DFT results

[r²SCAN+rVV10] Zn4InAsSe4 (R3m): volume = 23.7 Å³/atom
[r²SCAN] NaTa11B4Bi2 (Pmmn): volume = 16.9 Å³/atom
[r²SCAN] In3AuAs2Te2 (P-4m2, No. 115): volume = 30.9 Å³/atom
[r²SCANh] V8TaSn2GdO28 (P-1, No. 2): volume = 16.6 Å³/atom
[r²SCAN+D4] Ta6SeS (P4mm): volume = 18.2 Å³/atom
[HSEsol] monoclinic GeAs (C2/m): volume = 23.2 Å³/atom
[r²SCANh] Ti15Sn4WO40 (P1): volume = 10.7 Å³/atom
[r²SCAN+rVV10] ThNTe3 (P4/nmm, No. 129): volume = 28.8 Å³/atom
[HSE06+D3] Mo6W3Se4S38 (C2, No. 5): volume = 22.7 Å³/atom
[r²SCAN+rVV10] Na3Li3Sb2 (P-4m2): volume = 21.1 Å³/atom
[r²SCAN+rVV10] Li2V7Si4S16 (P1): volume = 18.1 Å³/atom
[r²SCAN] La-Tm-Ru compound La2Tm3Ru2 (P-1, No. 2): volume = 26.6 Å³/atom
[r²SCAN] Ti20KO8N16 (P-3m1, No. 164): volume = 11.2 Å³/atom
[r²SCAN+rVV10] TlErTe2 (thallium erbium telluride) (R-3m, No. 166): volume = 33.4 Å³/atom
[r²SCANh] Li2Ni23O24 (P2/m): volume = 8.9 Å³/atom
[r²SCAN] NbMoAs2S4 (P21/c): volume = 20.9 Å³/atom
[r²SCAN+rVV10] Sn2Cd3TeI4Br4 (P-3m1, No. 164): volume = 33.4 Å³/atom
[r²SCAN+rVV10] TlInO2 (thallium indium oxide) (R32, No. 155): volume = 18.4 Å³/atom
[r²SCAN+rVV10] KZr2Se4 (potassium zirconium selenide) (P21/m, No. 11): volume = 28.5 Å³/atom
[r²SCAN] RaAl3Si (P4/nmm): volume = 23.5 Å³/atom
[HSEsol] In16SbTe7S16 (Cmm2, No. 35): volume = 31.3 Å³/atom
[r²SCAN+rVV10] Tl2Ba2Te3 (thallium barium telluride) (I213, No. 199): volume = 39.6 Å³/atom
[HSE06] SnSi2N4 (R-3, No. 148): volume = 12.1 Å³/atom
[r²SCANh] K15N16O16BrF32 (P1, No. 1): volume = 16.0 Å³/atom